Compound	Symmetry	Method	B_0 [GPa]
Sn3MgS4	Pm-3m	PBEsol	63
RuSn2	I4/mcm	PET-MAD-S 1.6 (machine-learned potential)	111
Cd₇MgSeTe₇	R3m	SevenNet-0 (machine-learned potential)	35
Nb₂Cr₃Ru	R3̄m	MACE-MPA-0 (machine-learned potential)	202
ZrBi	P2₁3	r2SCAN	97
ZrSHCl	R3m	rVV10	47
NbMoSe4	Pm	rVV10	49
Na₂HgSnSSe₃	Cm	PBEsol	27